Simulation summary

compound & space group & theory & result \\
\hline
intermetallic Y₂Ir₃Ga & R3̄m & r²SCAN & distance between the nearest iridium and gallium atoms 2.57 Å; distance between the nearest yttrium and iridium atoms 2.96 Å \\
Na5PaS5 & C2/m & r²SCAN & distance between the nearest protactinium and sulfur atoms 2.63 Å; distance between the nearest sodium and sulfur atoms 2.70 Å \\
intermetallic Pd₃Pt₄In & C2/m & r²SCAN & d_NN(Pt–Pt) 2.75 Å; d_NN(Pd–Pd) 2.78 Å; distance between the nearest palladium and indium atoms 2.79 Å \\
Li2PtS2 & Immm & r²SCAN & distance between the nearest platinum and sulfur atoms 2.35 Å; distance between the nearest lithium and sulfur atoms 2.50 Å \\
GaPaS4 & I41/amd & r²SCAN & distance between the nearest gallium and sulfur atoms 2.25 Å; distance between the nearest protactinium and sulfur atoms 2.72 Å \\
intermetallic Zr₅Fe₂Pt & I4/mcm & r²SCAN & d_NN(Fe–Fe) 2.37 Å; distance between the nearest zirconium and iron atoms 2.71 Å; distance between the nearest zirconium and platinum atoms 2.92 Å \\
thallium uranium zirconium sulfide Tl₃U₃ZrS₈ & R3̄m & r2SCAN+rVV10 & distance between the nearest zirconium and sulfur atoms 2.62 Å; distance between the nearest uranium and sulfur atoms 2.77 Å; distance between the nearest thallium and sulfur atoms 3.18 Å \\
manganese antimonide Mn₅Sb₂ & Ibam & r²SCAN & d_NN(Mn–Mn) 2.73 Å; distance between the nearest manganese and antimony atoms 2.73 Å \\
strontium lanthanum ruthenium oxide Sr₂LaRuO₆ & P2₁/c & r²SCAN & distance between the nearest ruthenium and oxygen atoms 1.96 Å; distance between the nearest lanthanum and oxygen atoms 2.36 Å; distance between the nearest strontium and oxygen atoms 2.53 Å \\
intermetallic SrCa₂Pd₆Pt₃ & R3̄m & r²SCAN & distance between the nearest palladium and platinum atoms 2.68 Å; distance between the nearest calcium and palladium atoms 3.09 Å; distance between the nearest strontium and platinum atoms 3.13 Å \\
intermetallic Sr₂Pd₂Sn & C2/c & r²SCAN & distance between the nearest palladium and tin atoms 2.74 Å; distance between the nearest strontium and palladium atoms 3.18 Å \\
bismuth scandium titanium oxide Bi₃ScTi₃O₁₂ & Pc & r²SCAN & distance between the nearest titanium and oxygen atoms 1.75 Å; distance between the nearest scandium and oxygen atoms 2.06 Å; distance between the nearest bismuth and oxygen atoms 2.20 Å \\